Calculated properties

PBEsol gives ZnHg₄Se₂Te₃ in I4̄m2 a wavenumber of the lowest-lying optical phonon at the Brillouin zone centre (negative if imaginary) of 16.99 1/cm.

LDA predicts that the Ta-W-Mo compound TaW₂Mo₅ in I4/mmm has a ΔHf of -0.1 eV atom⁻¹.

PET-OMAD-S (machine-learned potential) predicts that the Ta-Nb compound Ta₃Nb₄ in I4/mmm (-1.6% equibiaxial strain in (001)) (remark: without LO-TO splitting) has a top zone-centre optical mode of 201 1/cm.

PBEsol predicts that wurtzite boron phosphide (+0.8% uniaxial deformation along [0001]) has an elastic strain energy of 1.004 meV per atom and a longitudinal stress in uniaxial tension (+) or compression (−) of 3.613 GPa.

r2SCAN predicts that the lithium gallium scandium oxide Li₂GaScO₄ in I4̄ (remark: without LO-TO splitting) has a top zone-centre optical mode of 685 1/cm.

r2SCAN gives Rb₅AgO₂Te in P4/mmm a cell volume per atom of 34 A^3/atom.

r2SCAN+D3(BJ)-ATM gives Ac2Lu2Te3S3 in Cm a ΔHf of -2.1 eV atom⁻¹.

PBEsol+DMFT predicts that the Fe-Pd compound FePd₃ in R3̄m has a largest local d moment surviving at long times in the paramagnet of 3.019 μ_B and a largest instantaneous d-shell magnetic moment of 3.123 μ_B.